Calculations on tetragonal GaSbP2 in P-4m2 with PET-OMAD-S (machine-learned potential) (remark: doubtful: the cell is unstable against strain in DFT) yield an elastic constant C11 of 68.94 GPa, an elastic constant C12 of 23.39 GPa, an elastic constant C13 of 45.98 GPa, an elastic constant C33 of 126.1 GPa and an elastic constant C44 of -21.86 GPa. With PET-MAD-S 1.6 (machine-learned potential), we obtain for trigonal ZrSi5C3Ge3 in P3m1 a formation energy of 0.11 eV/atom.